compound, symmetry, case, measured, method, remark, result
B2 PdAl, Pm-3m, -, -, HSE06 hybrid DFT, -, density of states within about 0.4 eV of the Fermi level 0.252 states/eV per atom
ZrScV10, C2/m, -, -, MS1, -, density of states within about 0.4 eV of the Fermi level 1.533 states/eV per atom
ScZn2, P6/mmm, -, -, DFT (PBEsol), -, density of states within about 0.4 eV of the Fermi level 0.686 states/eV per atom; shear modulus (Hill average) 56.99 GPa; Young's modulus (Hill average) 140.3 GPa; elastic constant C11 193.7 GPa; elastic constant C12 49.45 GPa; elastic constant C13 52.53 GPa
MnRu2Bi, Immm, -, -, r2SCAN meta-GGA, -, density of states within about 0.4 eV of the Fermi level 0.633 states/eV per atom; spin polarisation near the Fermi level 74.61 %; largest spin moment on one atom 3.933 μB
ZrMoSe4, Pmmn, lattice parameters set to ZrMoS4 values, -, r2SCAN+rVV10, -, density of states within about 0.4 eV of the Fermi level 0.506 states/eV per atom
Ir3PtSn8, Pm-3m, -, -, r2SCAN+SOC, doubtful, density of states within about 0.4 eV of the Fermi level 0.356 states/eV per atom
Co3Pt6Ni2Pd, P-1, -, -, DFT (PBEsol), -, density of states within about 0.4 eV of the Fermi level 1.263 states/eV per atom; spin polarisation near the Fermi level -57.05 %; shear modulus (Hill average) 111.5 GPa; Young's modulus (Hill average) 291.5 GPa; highest zone-centre vibration of the computed cell 253.2 cm⁻¹; largest spin moment on one atom 1.969 μB
Zn3Ag5Al4, Cm, -, -, PBEsol+D3(BJ), -, density of states within about 0.4 eV of the Fermi level 0.193 states/eV per atom
ZrTiNi4Si4, Cmmm, -, -, HISS, -, density of states within about 0.4 eV of the Fermi level 0.388 states/eV per atom; highest zone-centre vibration of the computed cell 528.2 cm⁻¹; energy of mixing from ZrNi2Si2 and TiNi2Si2 in the I4/mmm structure 13.81 meV/atom
L10 VPt, -, -, -, r2SCAN meta-GGA, -, density of states within about 0.4 eV of the Fermi level 0.750 states/eV per atom
TiAl2, P6_3/mmc, lattice parameters set to ScAl2 values, -, vdW-DF-cx, "doubtful: the average over energy may be far from the value at the Fermi level itself, and can even change the other way", density of states within about 0.4 eV of the Fermi level 0.594 states/eV per atom
CaMg2Pt2, I4/mmm, -, -, DFT-LDA, -, density of states within about 0.4 eV of the Fermi level 0.340 states/eV per atom
SrCaRh3Zn, R3m, -, -, r2SCAN meta-GGA, -, density of states within about 0.4 eV of the Fermi level 0.799 states/eV per atom; highest zone-centre vibration of the computed cell 231.5 cm⁻¹; energy of mixing from Sr2Rh3Zn and Ca2Rh3Zn in the R-3m structure 9.319 meV/atom
ZrTi3Ta4Si4, I4mm, -, -, HSE06 hybrid DFT, -, density of states within about 0.4 eV of the Fermi level 0.366 states/eV per atom; highest zone-centre vibration of the computed cell 413.1 cm⁻¹; energy of mixing from ZrTaSi and TiTaSi in the P4/nmm structure 14.89 meV/atom
Sc3HfZr2P6, C2/m, -, -, AM05, -, density of states within about 0.4 eV of the Fermi level 0.364 states/eV per atom
PtMn, P4/mmm, +0.75% biaxial strain in the (110) plane, "unstrained PtMn (P4/mmm): ordered moment = 4.3 μB (for Mn, neutron diffraction)", TM, -, density of states within about 0.4 eV of the Fermi level 0.469 states/eV per atom; largest spin moment on one atom 3.769 μB